compound, case, functional, remark, result
the reaction Rh(CH2CHCH2)(CO)2* → Rh(CH2CHCH)(CO)2* + H* on Si-terminated MnP-type RhSi(011) (axes b < a < c) precovered with 7.6 Cl per nm², 1.58 nm² cell, RPBE//rev-vdW-DF2, "the layer rearranges into a higher form than its reference, and a lower one may exist; the barrier may be too low, as DFT didn't follow the whole path", "energy of the transition state relative to the gas-phase reactant 2.87 eV; energy of the transition state less that on the clean surface, both relative to the gas 2.69 eV"
surface reaction NbCl5_ad → NbCl4_ad + Cl_ad on Si-terminated NbSi2(10-12) in the presence of 5.2 coadsorbed I per nm², in-plane cell area 1.53 nm², r2SCAN+rVV10//rev-vdW-DF2, "the same calculation in rev-vdW-DF2 missed its lab check on clean surfaces' barriers; any barrier to entering the layer is left out; only an estimate, as no saddle converged", energy of the transition state relative to the gas-phase reactant -0.62 eV
"SiH4* ⟶ SiH3* + H* on a 5.7 nm⁻² F-precovered, Si-terminated PtSi(011) surface (b < a < c)", in-plane cell area 1.58 nm², optB88-vdW//rev-vdW-DF2, the same calculation in rev-vdW-DF2 missed its lab check on clean surfaces' barriers; the layer has a lower arrangement that the search missed; the surface itself rearranges; counts from the reactant's rearranged layer; any barrier to entering the layer is left out, energy of the transition state relative to the gas-phase reactant 0.28 eV
the reaction IrCl(CO)3* → Ir(CO)3* + Cl* on Ir(111) precovered with 5.8 NH per nm², 1.03 nm² cell, RPBE//rev-vdW-DF2, the saddle has no imaginary mode on a rigid slab, "energy of the transition state relative to the gas-phase reactant -0.57 eV; energy of the transition state less that on the clean surface, both relative to the gas 0.87 eV"
the reaction SiH2Cl2* → SiH2Cl* + Cl* on Si-terminated Mo3Si(110) precovered with 17.7 Mo per nm², 1.35 nm² cell, RPBE//rev-vdW-DF2, a reactant or product has no intact minimum; further bonds break past the saddle, energy of the transition state relative to the gas-phase reactant -0.19 eV
reaction Mo(PhEt)2* → Mo(cyclo[C(CHCH3)CHCHCHCHCH])(PhEt)* + H* on Mo(321) precovered with 7.8 O per nm², "1.67 nm² cell, PhEt: ethylbenzene", RPBE//rev-vdW-DF2, -, energy of the transition state relative to the gas-phase reactant 1.49 eV
reaction Ni(CH2CHCH2)(Cp)* → Ni(CH2CHCH)(Cp)* + H* on Ni/Si-terminated NiSi(111) precovered with 2.6 H per nm², in-plane cell area 1.16 nm², optB88-vdW//rev-vdW-DF2, "the same calculation in rev-vdW-DF2 missed its lab check on clean surfaces' barriers; the surface itself rearranges; the layer rearranges into a higher form than its reference, and a lower one may exist", "energy of the transition state relative to the gas-phase reactant -0.05 eV; energy of the transition state less that on the clean surface, both relative to the gas 0.59 eV"
the reaction AlCl3* → AlCl2* + Cl* on Al/Ni-terminated NiAl(110) precovered with 8.5 CO per nm², 0.94 nm² cell, rev-vdW-DF2, "this method missed its lab check on clean surfaces' barriers; the barrier may be too high, as the path starts above the reactants' lowest state; the saddle has no imaginary mode on a rigid slab; any barrier to entering the layer is left out", energy of the transition state relative to the gas-phase reactant -0.22 eV
"SiH3CH3* ⟶ SiH2CH3* + H* on a 5.1 nm⁻² F-precovered, Si-terminated IrSi(011) surface (b < a < c)", in-plane cell area 1.57 nm², RPBE//rev-vdW-DF2, any barrier to entering the layer is left out, energy of the transition state relative to the gas-phase reactant 0.23 eV
HCOOH* → CHOH* + O* on Ru(0001) precovered with 5.9 CH3/nm², in-plane cell area 1.02 nm², RPBE//rev-vdW-DF2, any barrier to entering the layer is left out, energy of the transition state relative to the gas-phase reactant 1.22 eV
CH3C(CH2)CH3* → CH3C(CH)CH3* + H* on the Mo/Si-terminated (110) surface of tetragonal MoSi2, -, RPBE//rev-vdW-DF2, -, energy of the transition state relative to the gas-phase reactant 0.77 eV
NH3* → NH2* + H* on Rh(211) precovered with 1.7 hfac nm⁻², "1.78 nm² cell, hfac: hexafluoroacetylacetonate", optB88-vdW//rev-vdW-DF2, the same calculation in rev-vdW-DF2 missed its lab check on clean surfaces' barriers; the layer has a lower arrangement that the search missed; the search may have missed a lower arrangement of the layer; any barrier to entering the layer is left out, energy of the transition state relative to the gas-phase reactant -0.45 eV
reaction Sc(Me-amd)Cp2* → Sc(Me-amd)(Cp)* + (Cp)* on Al/Sc-terminated Al3Sc(111) precovered with 3.4 C2H5 per nm², "2.03 nm² cell, Me-amd: N,N'-dimethylacetamidinate", optB88-vdW//rev-vdW-DF2, the same calculation in rev-vdW-DF2 missed its lab check on clean surfaces' barriers; any barrier to entering the layer is left out, energy of the transition state relative to the gas-phase reactant 0.04 eV
Ta(CH3)3Cl2* → Ta(CH3)3Cl* + Cl* step on Si-terminated TaSi2(10-12) at a CH3 precoverage of 6.5 nm⁻², in-plane cell area 1.53 nm², rev-vdW-DF2, "this method missed its lab check on clean surfaces' barriers; the saddle has no imaginary mode on a rigid slab; the surface itself rearranges; the layer rearranges into a higher form than its reference, and a lower one may exist", energy of the transition state relative to the gas-phase reactant 1.33 eV
reaction Si2H6* → 2 SiH3* on Si-terminated C54-TiSi2(111) precovered with 5.9 I per nm², in-plane cell area 1.36 nm², RPBE//rev-vdW-DF2, "the layer has a lower arrangement that the search missed; the saddle has no imaginary mode on a rigid slab; the surface itself rearranges; the layer rearranges into a higher form than its reference, and a lower one may exist", energy of the transition state relative to the gas-phase reactant 2.36 eV
reaction Ni(CH2CHCH2)(Cp)* → Ni(CH2CHCH2)* + (Cp)* on Si-terminated NiSi2(111) precovered with 5.2 I per nm², in-plane cell area 1.15 nm², RPBE//rev-vdW-DF2, any barrier to entering the layer is left out; DFT didn't follow the whole path, energy of the transition state relative to the gas-phase reactant 2.07 eV
reaction Cu(hfac)(cod)* → Cu(cyclo[CH2CH2CHCHCH2CHCHCH])(hfac)* + H* on Al-terminated θ-CuAl2(001) precovered with 3.8 C2H5 per nm², "1.83 nm² cell, cod: 1,5-cyclooctadiene, hfac: hexafluoroacetylacetonate", rev-vdW-DF2, "this method missed its lab check on clean surfaces' barriers; the surface itself rearranges; the layer rearranges into a higher form than its reference, and a lower one may exist", energy of the transition state relative to the gas-phase reactant -0.87 eV
dissociation of RuCl2(CO)3* into RuCl2(CO)2* and CO* on the Al-terminated RuAl(100) slab precovered by CH3 at 5.6 per nm², in-plane cell area 1.07 nm², RPBE//rev-vdW-DF2, "the layer rearranges into a higher form than its reference, and a lower one may exist; any barrier to entering the layer is left out", energy of the transition state relative to the gas-phase reactant 0.70 eV
reaction Cu(hfac)(cod)* → Cu(CF3C(O)CC(CF3)O)(cod)* + H* on Al/Cu-terminated η2-CuAl(001) (axes b < c < a), "cod: 1,5-cyclooctadiene, hfac: hexafluoroacetylacetonate", r2SCAN+rVV10//rev-vdW-DF2, the same calculation in rev-vdW-DF2 missed its lab check; it probably has a faster way to split, energy of the transition state relative to the gas-phase reactant -1.08 eV
the reaction Co(tmeda)Cl2* → Co(CH3N(CH3)CH2CHN(CH3)CH3)Cl2* + H* on Si-terminated CoSi2(111) precovered with 6.1 Co per nm², "1.49 nm² cell, tmeda: tetramethylethylenediamine", r2SCAN+rVV10//rev-vdW-DF2, "the same calculation in rev-vdW-DF2 missed its lab check on clean surfaces' barriers; the barrier may be too high, as the path starts above the reactants' lowest state", energy of the transition state relative to the gas-phase reactant -1.03 eV
reaction Co(iPr-amd)2* → Co(CH3CH(CH2)NC(CH3)NCH(CH3)CH3)(iPr-amd)* + H* on Co/Si-terminated CoSi(100) precovered with 0.6 iPr-amd per nm², "1.56 nm² cell, iPr-amd: N,N'-diisopropylacetamidinate", optB88-vdW//rev-vdW-DF2, "the same calculation in rev-vdW-DF2 missed its lab check on clean surfaces' barriers; the barrier may be far too high, as the path may not begin at the reactant's lowest pose", energy of the transition state relative to the gas-phase reactant -1.67 eV
the reaction RuCl2(CO)3* → RuCl2(CO)2* + CO* on Ru/Si-terminated CsCl-type RuSi(110) precovered with 5.1 Cl per nm², 0.97 nm² cell, rev-vdW-DF2, "this method missed its lab check on clean surfaces' barriers; the saddle has no imaginary mode on a rigid slab; the layer rearranges into a higher form than its reference, and a lower one may exist", "energy of the transition state relative to the gas-phase reactant -1.45 eV; energy of the transition state less that on the clean surface, both relative to the gas 1.20 eV"